Calculated properties

rutile GeO2 (P42/mnm), Br on O's site by r²SCAN => Bader charge on Br for defect charge state q = +1 -0.39 e
MgO (magnesia), Br-on-O substitution (Br_O) by r²SCAN => Bader charge on Br for defect charge state q = +1 -0.92 e